orthorhombic KBaP5 in Imm2, #44 | r²SCAN+rVV10 | formation energy -0.51 eV per atom
monoclinic K2ReI6 in P21/c, #14 | PBE | formation energy -0.65 eV per atom
tetragonal Th3P2 in I41/amd, #141 | r2SCAN | formation energy -1.21 eV per atom
rhombohedral FeAl3O6 in R3, #146 | PBEsol | formation energy -2.58 eV per atom
NiMn2ReO6 in R3 | r²SCAN+U | formation energy -1.75 eV per atom
MgNiSi2 in Cmcm | r2SCAN | formation energy -0.27 eV per atom
monoclinic Na2BaCu2As2 in Pm, #6 | r2SCAN | formation energy -0.56 eV per atom
Rb2SrWO5 in Cmcm | PBEsol | formation energy -2.30 eV per atom